Calculated properties

We ran PBEsol + transition-state theory with r²SCAN vibrations on the Ni adatom on Si-terminated fluorite NiSi2(311) (ideal cut, lowest-energy termination) (remark: the same calculation in r2SCAN missed its lab check on pure metals' adatoms; its lowest form is Ni on Si's site plus Si adatom; which defect holds an off-stoichiometry is unsure; a lower path may exist; a lower form of the defect may exist; this ideal face wouldn't be stable in equilibrium) and found that its log10 of the surface mass-transport diffusivity δD in cm³/s at 100 °C (across [0-11], stoichiometric crystal) is -42.6, its log10 of the surface mass-transport diffusivity δD in cm³/s at 300 °C (across [0-11], stoichiometric crystal) is -31.4 and its log10 of the surface mass-transport diffusivity δD in cm³/s at 400 °C (across [0-11], stoichiometric crystal) is -28.3.
We ran RPBE//rev-vdW-DF2 on SiHF3 adsorbed on Si-terminated hexagonal MoSi2(10-11) (remark: the same calculation in rev-vdW-DF2 missed its lab check) and found that its adsorption energy (negative if bound) is 0.07 eV and its formation energy (against HF(g), SiH4(g) and H2(g)) is -3.45 eV.
When the reaction ZrFCl(g) + e⁻ → ZrCl⁺(g) + F(g) + 2e⁻ is calculated with CCSD(T)//ωB97X-D3(BJ) (remark: not checked against measurements), the thermochemical threshold energy at 0 K is 13.43 eV.
We ran DD-RSH-CAM on Mo at the As position in As2Se3 [C2/m] (Wyckoff letter i, multiplicity 4, bonded to 6 Se, mean bond length 2.68 Å) (remark: this method missed its lab check on levels) and found that its zero phonon line (electron capture at charge +1) is 0.77 eV, its relaxation energy (electron capture at charge +1) is 0.14 eV, its emission peak if radiative (electron capture at charge +1) is 0.64 eV and its emission width at 300 K (electron capture at charge +1) is 0.20 eV.